When Ca5Ag4Ga (P4/mmm) is calculated with DFT-r2SCAN, the average Bader volume of Ca is 15.1 Å3, the average Bader volume of Ag is 34.7 Å3 and the average Bader volume of Ga is 34.9 Å3.

We ran DFT-r2SCAN on Pd6GaSb (P4/mmm) and found that its average Bader volume of Pd is 15.7 Å3, its average Bader volume of Ga is 12.3 Å3 and its average Bader volume of Sb is 16.7 Å3.

When NiSnTe4 (P2/m) is calculated with r2SCAN+rVV10, the average Bader volume of Ni is 13.7 Å3, the average Bader volume of Sn is 21.4 Å3 and the average Bader volume of Te is 31.7 Å3.

When Mg8Au2Ga (Immm) is calculated with DFT-r2SCAN, the average Bader volume of Mg is 7.5 Å3, the average Bader volume of Au is 53.2 Å3 and the average Bader volume of Ga is 49.1 Å3.

We ran r2SCAN+U on CsTl2UBr6 (P21/c) and found that its average Bader volume of Cs is 40.6 Å3, its average Bader volume of Tl is 35.0 Å3, its average Bader volume of U is 22.9 Å3 and its average Bader volume of Br is 42.7 Å3.

When Na2MnScS4 (P2/m) is calculated with DFT-r2SCAN, the average Bader volume of Na is 9.0 Å3, the average Bader volume of Mn is 10.5 Å3, the average Bader volume of Sc is 9.9 Å3 and the average Bader volume of S is 29.0 Å3.

When C4H6MnN6O3 (P21/c) is calculated with r2SCAN+rVV10, the average Bader volume of Mn is 10.0 Å3, the average Bader volume of C is 7.0 Å3, the average Bader volume of O is 17.7 Å3, the average Bader volume of N is 18.6 Å3 and the average Bader volume of H is 2.0 Å3.

When defect stannite ZnGa2Se4 is calculated with DFT-r2SCAN, the average Bader volume of Zn is 14.7 Å3, the average Bader volume of Ga is 14.6 Å3 and the average Bader volume of Se is 31.1 Å3.

When Ti3V3Sn2 (R32) is calculated with DFT-r2SCAN, the average Bader volume of Ti is 12.7 Å3, the average Bader volume of V is 15.2 Å3 and the average Bader volume of Sn is 25.8 Å3.

We ran r2SCAN+rVV10 on Rb2Tl2SnBr6 (C2/m) and found that its average Bader volume of Rb is 28.8 Å3, its average Bader volume of Tl is 33.6 Å3, its average Bader volume of Sn is 23.8 Å3 and its average Bader volume of Br is 41.8 Å3.

We ran r2SCAN+rVV10 on Fr2LiSbCl6 (Fm-3m) and found that its average Bader volume of Fr is 39.9 Å3, its average Bader volume of Li is 3.8 Å3, its average Bader volume of Sb is 18.0 Å3 and its average Bader volume of Cl is 31.2 Å3.

When CsB3H8 (Cmcm) is calculated with DFT-r2SCAN, the average Bader volume of Cs is 37.2 Å3, the average Bader volume of B is 4.6 Å3 and the average Bader volume of H is 10.9 Å3.